[r2SCAN+U] Ag2CuP2O7 in C2/c: ΔE_hull = 0.0 meV atom⁻¹, density = 4.66 g/cc